Calculated properties

an In dangling bond (backed by two P and one O) near the interface of HfO2 on In-terminated InP(001), 0.9 Å into the InP from interface 2, the lower cation-terminated (001) face of InP against HfO2, total charge +1, reaction: In-H + H on an anion → bare In + H2 / HSE06 (remark: one path at one site in one model; not checked against measurements) / initial-state energy relative to an isolated neutral dangling bond, gas-phase H2 and a hole at the valence-band maximum of InP: -1.24 eV / activated-complex energy relative to an isolated uncharged dangling bond, H2 in vacuum and a hole at the InP valence-band top: -1.15 eV / energy of the reaction end point, taking the isolated charge-neutral dangling bond plus H2(g) plus a hole at the InP VBM as zero: -1.89 eV